Computed values

Task: estimate the detailed balance with unit sticking on rev-vdW-DF2 result for AlCl3 adsorbed on Mo(321) (remark: this method missed its lab check on binding energies; some starts fell apart, so it may be short-lived).
Answer: log10 of the desorption rate constant in s⁻¹ (200 °C) -20.0, log10 of the desorption rate constant in s⁻¹ (300 °C) -13.7 and log10 of the desorption rate constant in s⁻¹ (400 °C) -9.2

Q: What does detailed balance with unit sticking on optB88-vdW//rev-vdW-DF2 give for adsorbed Al(CH3)Cl2 on Al/Ir-terminated IrAl(110) (remark: the same calculation in rev-vdW-DF2 missed its lab check on binding energies)?
A: The log10 of the desorption rate constant in s⁻¹ (200 °C) is -2.6, the log10 of the desorption rate constant in s⁻¹ (300 °C) is 0.8 and the log10 of the desorption rate constant in s⁻¹ (400 °C) is 3.2.

Q: What does detailed balance with unit sticking on RPBE//rev-vdW-DF2 give for Br adsorbed on the Al-terminated γ-TiAl(110) surface (remark: the same calculation in rev-vdW-DF2 missed its lab check on binding energies)?
A: The log10 of the desorption rate constant in s⁻¹ (200 °C) is -14.8, the log10 of the desorption rate constant in s⁻¹ (300 °C) is -9.8 and the log10 of the desorption rate constant in s⁻¹ (400 °C) is -6.3.

Task: estimate the detailed balance with unit sticking on r2SCAN+rVV10//rev-vdW-DF2 result for CF2CCHCCF adsorbed on θ-CuAl2(001) with Al termination (remark: the same calculation in rev-vdW-DF2 missed its lab check on binding energies).
Answer: log10 of the desorption rate constant in s⁻¹ (200 °C) -30.5, log10 of the desorption rate constant in s⁻¹ (300 °C) -21.7 and log10 of the desorption rate constant in s⁻¹ (400 °C) -15.6

Task: estimate the detailed balance with unit sticking on r2SCAN+rVV10//rev-vdW-DF2 result for Cu(111) with adsorbed HCHO (remark: the same calculation in rev-vdW-DF2 missed its lab check on binding energies).
Answer: log10 of the desorption rate constant in s⁻¹ (200 °C) 10.8, log10 of the desorption rate constant in s⁻¹ (300 °C) 11.7 and log10 of the desorption rate constant in s⁻¹ (400 °C) 12.4

Q: What does detailed balance with unit sticking on optB88-vdW//rev-vdW-DF2 give for NH3 adsorbed on Si-terminated C54-TiSi2(111) (remark: the same calculation in rev-vdW-DF2 missed its lab check on binding energies)?
A: The log10 of the desorption rate constant in s⁻¹ (200 °C) is 9.6, the log10 of the desorption rate constant in s⁻¹ (300 °C) is 10.7 and the log10 of the desorption rate constant in s⁻¹ (400 °C) is 11.4.

Task: estimate the detailed balance with unit sticking on rev-vdW-DF2 result for the Al(CH3CH(CH2)CH3)2Br surface species on the (Al,Sc)-terminated Al3Sc(111) facet (remark: this method missed its lab check on binding energies).
Answer: log10 of the desorption rate constant in s⁻¹ (200 °C) -1.3, log10 of the desorption rate constant in s⁻¹ (300 °C) 2.2 and log10 of the desorption rate constant in s⁻¹ (400 °C) 4.6

Task: estimate the detailed balance with unit sticking on rev-vdW-DF2 result for adsorbed HfCl4 on Hf/N-terminated HfN(100) (remark: this method missed its lab check on binding energies; the program warned about an electronic state).
Answer: log10 of the desorption rate constant in s⁻¹ (200 °C) -27.5, log10 of the desorption rate constant in s⁻¹ (300 °C) -19.6 and log10 of the desorption rate constant in s⁻¹ (400 °C) -14.1